KAsBr3 in C2/m was studied in r2SCAN+rVV10, where its minimum As–Br interatomic distance equals 2.37 angstrom and its minimum K–Br interatomic distance equals 3.18 angstrom.